Task: estimate the LAK + defect scattering theory result for an additional atom of cobalt in nickel silicide NiSi₂ (space group Fm3̄m, No. 225) (kick-out configuration on an Ni site) (remark: not checked against measurements; the real crystal may never be dilute in its defects; less reliable, as a host atom has left its site).
Answer: dρ_0/dc (c → 0) 13.3 μΩ cm per at.%